Formula & Case & Theory & Remark & Result \\
\hline
the reaction Ir(acac)3* → Ir(acac)2* + acac* on Ir(211) precovered with 5.5 NH per nm² & 1.82 nm² cell, acac: acetylacetonate & harmonic transition-state theory on RPBE//rev-vdW-DF2 & the layer rearranges into a higher form than its reference, and a lower one may exist; the search may have missed a lower arrangement of the layer; DFT didn't follow the whole path; may be too fast, as any rise to the separated fragments isn't counted; the reactant is unbound in this method, so this means little & log10 of the forward rate constant in s⁻¹ (200 °C) -6.7; log10 of the forward rate constant in s⁻¹ (300 °C) -3.0; log10 of the forward rate constant in s⁻¹ (400 °C) -0.4 \\
the reaction N2H4* → NH2NH* + H* on Mo(110) precovered with 2.7 N(CH3)2 per nm² & 1.12 nm² cell & harmonic transition-state theory on optB88-vdW//rev-vdW-DF2 & the same calculation in rev-vdW-DF2 missed its lab check on clean surfaces' barriers & log10 of the forward rate constant in s⁻¹ (200 °C) 9.2; log10 of the forward rate constant in s⁻¹ (300 °C) 9.8; log10 of the forward rate constant in s⁻¹ (400 °C) 10.3; log10 of the backward rate constant in s⁻¹ (300 °C, per site at unit coverages) -3.4 \\
reaction Al(CH3CH(CH2)CH3)3* → Al(CH3CH(CH2)CH3)2* + CH3CH(CH2)CH3* on Al/Ni-terminated NiAl(110) precovered with 1.8 acac per nm² & 1.64 nm² cell, acac: acetylacetonate & harmonic transition-state theory on r2SCAN+rVV10//rev-vdW-DF2 & the same calculation in rev-vdW-DF2 missed its lab check on clean surfaces' barriers; may be too fast, as any rise to the separated fragments isn't counted & log10 of the forward rate constant in s⁻¹ (200 °C) 10.4; log10 of the forward rate constant in s⁻¹ (300 °C) 10.9; log10 of the forward rate constant in s⁻¹ (400 °C) 11.2; log10 of the reaction probability per collision from the gas (300 °C, if the layer doesn't block it) 0.0 \\
reaction Rh(C2H4)2(acac)* → Rh(C2H4)(acac)* + C2H4* on Rh(111) precovered with 5.1 C2H5 per nm² & 1.57 nm² cell, acac: acetylacetonate & harmonic transition-state theory on r2SCAN+rVV10//rev-vdW-DF2 & the same calculation in rev-vdW-DF2 missed its lab check on clean surfaces' barriers; the barrier may be too high, as the path starts above the reactants' lowest state; no saddle, and the path may rise further; the slab's lower magnetic state isn't used; may be too fast, as any rise to the separated fragments isn't counted & log10 of the forward rate constant in s⁻¹ (200 °C) -0.3; log10 of the forward rate constant in s⁻¹ (300 °C) 1.9; log10 of the forward rate constant in s⁻¹ (400 °C) 3.4; log10 of the reaction probability per collision from the gas (300 °C, if the layer doesn't block it) -9.5 \\
reaction Ru(cymene)(chd)* → Ru(cyclo[CH2CHCHCHCHCH])(cymene)* + H* on Ru(0001) precovered with 7.5 O per nm² & 1.59 nm² cell, chd: 1,3-cyclohexadiene, cymene: p-cymene & harmonic transition-state theory on RPBE//rev-vdW-DF2 & includes a transfer of charge that depends on the cell, and is probably overstated; may be too fast, as any rise to the separated fragments isn't counted & log10 of the forward rate constant in s⁻¹ (200 °C) 0.5; log10 of the forward rate constant in s⁻¹ (300 °C) 2.6; log10 of the forward rate constant in s⁻¹ (400 °C) 4.1 \\
reaction Cu(CF2C(O)CHC(CF3)O)(cod)* → Cu(CF2C(O)CHC(CF3)O)* + cod* on Al/Cu-terminated η2-CuAl(001) (axes b < c < a) & cod: 1,5-cyclooctadiene & harmonic transition-state theory on r2SCAN+rVV10//rev-vdW-DF2 & the same calculation in rev-vdW-DF2 missed its lab check on barriers; only an estimate, as no saddle converged & log10 of the forward rate constant in s⁻¹ (200 °C) 3.3; log10 of the forward rate constant in s⁻¹ (300 °C) 5.0; log10 of the forward rate constant in s⁻¹ (400 °C) 6.2; log10 of the backward rate constant in s⁻¹ (300 °C, per site at unit coverages) 2.2 \\
Si3H8* → SiH3SiH2* + SiH3* on Si-terminated TaSi2(10-12) with 11.8 preadsorbed Si atoms/nm² & 1.53 nm² cell & harmonic transition-state theory on RPBE//rev-vdW-DF2 & the reactant is unbound in this method, so this means little & log10 of the forward rate constant in s⁻¹ (200 °C) -0.9; log10 of the forward rate constant in s⁻¹ (300 °C) 1.3; log10 of the forward rate constant in s⁻¹ (400 °C) 2.8 \\
surface reaction CH3CH_ads → CH3C_ads + H_ads on NiSi(010) terminated by both Ni and Si atoms (axis convention b < a < c) & - & harmonic transition-state theory on rev-vdW-DF2 & this method missed its lab check on barriers & log10 of the forward rate constant in s⁻¹ (200 °C) 5.5; log10 of the forward rate constant in s⁻¹ (300 °C) 6.8; log10 of the forward rate constant in s⁻¹ (400 °C) 7.8; log10 of the backward rate constant in s⁻¹ (300 °C, per site at unit coverages) 7.9 \\
reaction cyclo[C(CH3)CHCCHCH]* → cyclo[C(CH2)CHCCHCH]* + H* on Al-terminated D023-ZrAl3(110) & - & harmonic transition-state theory on RPBE//rev-vdW-DF2 & - & log10 of the forward rate constant in s⁻¹ (200 °C) -0.1; log10 of the forward rate constant in s⁻¹ (300 °C) 2.0; log10 of the forward rate constant in s⁻¹ (400 °C) 3.5; log10 of the backward rate constant in s⁻¹ (300 °C, per site at unit coverages) 8.1 \\
reaction Hf(N(CH3)2)3(Cp)* → Hf(cyclo[CCHCHCHCH])(N(CH3)2)3* + H* on Hf/N-terminated HfN(100) & - & harmonic transition-state theory on optB88-vdW//rev-vdW-DF2 & the same calculation in rev-vdW-DF2 missed its lab check on barriers & log10 of the forward rate constant in s⁻¹ (200 °C) 6.5; log10 of the forward rate constant in s⁻¹ (300 °C) 7.7; log10 of the forward rate constant in s⁻¹ (400 °C) 8.5; log10 of the reaction probability per collision from the gas (300 °C) 0.0 \\
dissociation of adsorbed SiH2F2 into SiHF2* and H* on Si-terminated Mo5Si3(110) & - & harmonic transition-state theory on r2SCAN+rVV10//rev-vdW-DF2 & the same calculation in rev-vdW-DF2 missed its lab check on barriers; the barrier may be too low, as DFT didn't follow the whole path; it probably has a faster way to split & log10 of the forward rate constant in s⁻¹ (200 °C) 12.2; log10 of the forward rate constant in s⁻¹ (300 °C) 12.3; log10 of the forward rate constant in s⁻¹ (400 °C) 12.3; log10 of the backward rate constant in s⁻¹ (300 °C, per site at unit coverages) 6.4; log10 of the reaction probability per collision from the gas (300 °C) 0.0 \\
Si2Cl6* → 2 SiCl3* over Co-covered, Si-terminated CoSi2(111) at an Co density of 5.4 nm⁻² & 1.12 nm² cell & harmonic transition-state theory on rev-vdW-DF2 & this method missed its lab check on clean surfaces' barriers; the path may rise further; only an estimate, as no saddle converged; may be too fast, as any rise to the separated fragments isn't counted & log10 of the forward rate constant in s⁻¹ (200 °C) 11.4; log10 of the forward rate constant in s⁻¹ (300 °C) 11.6; log10 of the forward rate constant in s⁻¹ (400 °C) 11.7; log10 of the reaction probability per collision from the gas (300 °C) 0.0 \\